{"formula": "trigonal In₃GaSe₃S", "sg": "P3m1", "case": "-1.2% biaxial strain in the (0001) plane", "xc": "HSE06@PBE", "calculated VBM–CBM gap [eV]": 1.30}
{"formula": "monoclinic Zn₃S₂Se", "sg": "Cm", "case": "-2.4% uniaxial strain along [100], other dimensions held", "xc": "HSE06@PBE", "calculated VBM–CBM gap [eV]": 2.97}
{"formula": "InGaP2", "sg": "P3m1", "xc": "PBE", "calculated VBM–CBM gap [eV]": 0.57, "observed": "InGaP2 (phase not stated): band gap 1.83 eV (p-type layer in tandem cell)"}
{"formula": "trigonal Ga₂AsSb", "sg": "P3m1", "case": "on the lattice of Al2AsSb", "xc": "LDA", "calculated VBM–CBM gap [eV]": 0.00, "observed": "unstrained GaAs0.5Sb0.5 (alloy, F-43m): band gap 0.81 eV"}
{"formula": "β′-AgZn", "sg": "Pm-3m", "case": "+2.25% uniaxial strain along [110]", "xc": "PBE", "calculated VBM–CBM gap [eV]": 0.00, "observed": "unstrained AgZn (phase not stated): band gap 0 eV (metallic, no gap)"}
{"formula": "potassium nitrate phase IV", "sg": "Pnma", "case": "+2% biaxial strain in the (001) plane", "xc": "PBE", "calculated VBM–CBM gap [eV]": 2.97}
{"formula": "tetragonal InGeSbTe₄", "sg": "I-4m2", "xc": "HSE06", "calculated VBM–CBM gap [eV]": 0.00}
{"formula": "LiRuN", "sg": "P63mc", "case": "+2.4% biaxial strain in the (0001) plane", "xc": "PBE0", "calculated VBM–CBM gap [eV]": 1.32}
{"formula": "rhombohedral GaBP₂", "sg": "R3m", "xc": "LAK", "calculated VBM–CBM gap [eV]": 1.14}
{"formula": "4H-Ge", "sg": "P63/mmc", "case": "+1% biaxial strain in the (0001) plane", "xc": "PBEsol", "calculated VBM–CBM gap [eV]": 0.00}
{"formula": "tetragonal NaBiO₂", "sg": "P4mm", "xc": "GW (G0W0@PBE)", "calculated VBM–CBM gap [eV]": 1.96}
{"formula": "orthorhombic Mo₂SeTe₃", "sg": "Imm2", "xc": "optB86b-vdW", "calculated VBM–CBM gap [eV]": 0.74}